DFT results

r2SCAN+rVV10 gives the band of the O-H stretch of OH bonded to Hf and Si (one mode per cell) at the reacting site after the step Hf-O-H* + GaMe3 → Hf-O-GaMe2* + CH4 (earlier: HfCl4 binds at O-H and loses Cl as HCl, then H2O replaces the grafted group's Cl with OH, releasing HCl (three times)) on α-cristobalite SiO2(101) with 4.9 single silanols per nm² (1.6 nm² cell) (remark: the product may have lower forms) a mean length of the stretching bonds of 0.972 Å and a Cartesian force constant between the bond's two atoms (along the bond) of 45.0 eV/Å².